DFT results

* amorphous InGaZnO4 generated with a cooling rate of 3 K/ps, H atom (of a hydroxyl; nearest O at 0.987 and 1.77 Å; its O has Ga at 2.00 Å (which has 5 O), In at 2.17 Å (6 O)) at interstitial H (charge -1; as a hydroxyl; nearest metals Ga at 2.4 Å, In at 2.5 Å, In at 2.8 Å, In at 3.2 Å and Zn at 3.3 Å): LAK on r²SCAN geometries (remark: such values missed their lab check, which had only other elements; a learned potential made the glass; it may ionize in a larger cell; metals trap two of the electrons, and in HSE06 such forms are almost never as stable as charge +1; includes a lasting rearrangement of the glass) ²H quadrupole coupling constant C_Q 0.223 MHz, EFG asymmetry parameter η 0.11